- aluminium telluride (Cc), (010) surface plane, slab thickness = 19.0 Å: DFT-HSE06 calculated band-gap energy 1.75 eV [experimental value: bulk Al2Te3 (phase not stated): band gap = 2.4 eV]
- Zr2ZnIn (Pmmm): WC density of states N(E) averaged over approximately E_F ± 0.2 eV 0.740 states/eV per atom, Fermi-surface average of v_F 3.581 10⁵ m/s
- CuAu2Ag7 (Pm): HISS V/N 17.1 Å³/atom
- InZn11Ru2 (C2), far configuration: DFT-PBEsol density of states N(E) averaged over approximately E_F ± 0.4 eV 0.377 states/eV per atom, pair interaction energy (negative = attractive) -0.025 eV
- NiB4 (R-3m), (11-20) surface plane, slab thickness = 10.1 Å: vdW-DF3-opt2 E_vac − E_F 5.40 eV
- CuYO3 (Pbcm): DFT-r2SCAN V/N 12.1 Å³/atom
- BaSr4InAl5 (P-6m2), Mg substituting for Al (3-fold site), 1 in 20: DFT-HSE06 (remark: doubtful: it includes the strain energy of another functional's geometry) ΔE_sub 0.44 eV
- ZnIrY (Cmcm), (100) surface plane, slab thickness = 6.2 Å: HSEsol density of states N(E) averaged over approximately E_F ± 0.2 eV 0.344 states/eV per atom
- Ag4PdSr (F-43m), neutral missing Sr atom (VSr), supercell size: 24 atoms, reference: pure elements: DFT-HSE06 (remark: doubtful: it includes the strain energy of another functional's geometry) E_form 2.79 eV
- CoCr3, film with its surfaces parallel to the (001) planes, slab thickness ca. 8 Å, Miller indices {110} in the underlying cubic lattice, Cu substitution at the outermost Co positions: DFT-r2SCAN (remark: doubtful) E_vac − E_F 4.78 eV
- Pd2P (Fm-3m), (311) surface plane, slab thickness = 8.5 Å: vdW-DF3-opt2 density of states N(E) averaged over approximately E_F ± 0.2 eV 0.675 states/eV per atom
- Ga2HgSe2Te2 (C2), substitutional Sb on the Te site (SbTe), 1/10 substitution: DFT-PBEsol (remark: doubtful: the moment doesn't fit the electron count, so bands are partly filled on this k-mesh) total magnetization of the cell 0.654 μ_B, highest spin magnetic moment among all atomic sites 0.131 μ_B
- Nb3Ta3AsP5 (P1), substitutional Hf on the Ta site (HfTa) (next to 4 As and 2 P), 1/12 substitution: DFT-HSE06 calculated E_LUMO − E_HOMO 0.000 eV
- AcLaS4 (Cm), (010) surface, 5.2 Å film: SCAN calculated band-gap energy 2.84 eV
- Li2Ba2PSb (P-6m2), (11-20) surface, 9.4 Å film: DFT-HSE06 mean nearest-neighbour distance 2.757 Å, distance between the top and bottom atomic planes of the slab 9.426 Å, min. internuclear distance 2.251 Å
- ScInGaCrO6 (R3): DFT-r2SCAN bulk modulus B_0 205 GPa
- Rb2LiAlH6 (P-3m1), neutral O interstitial, 60-atom cell, from the pure elements: DFT (LDA) (remark: doubtful: it includes the strain energy of another functional's geometry) E_form -4.17 eV
- Sr6CuAg5Zn6 (P-62m): r2SCAN+D3(BJ) V/N 23.6 Å³/atom
- Mo3N2 (R-3c): DFT-PBEsol c33 532.3 GPa, c44 151.0 GPa, Poisson's ratio from the Hill-averaged bulk and shear moduli 0.298, isotropic aggregate V_P 7.650 km/s, aggregate shear-wave velocity V_S 4.105 km/s, Debye temperature derived from elastic moduli 611.4 K
- In2AlP3 (Cm), (010) surface, 12.2 Å film: DFT-r2SCAN surface formation energy 0.84 J/m^2
- Ag5Au6Ge (Immm), (001) surface plane, slab thickness = 18.3 Å: DFT-PBEsol surface formation energy 1.16 J/m^2
- Ti2Zr3Hf3N8 (Cm), neutral N self-interstitial (N_i), supercell size: 48 atoms, reference: pure elements: r2SCAN+SOC (remark: doubtful: it includes the strain energy of another functional's geometry) E_form 2.81 eV
- Bi3In3S8 (R-3m), substitutional Pb on the In site (PbIn) (6-fold site), 1/6 substitution: DFT-r2SCAN unit-cell edge length a 8.158 Å, lattice parameter c 19.83 Å, mean dopant-site bond length (CN = 6) 2.956 Å, atomic volume change ΔΩ/Ω_0 1.372 %
- Ru3Nb2Ti (P4/mmm): DFT-r2SCAN density of states N(E) averaged over approximately E_F ± 0.4 eV 0.870 states/eV per atom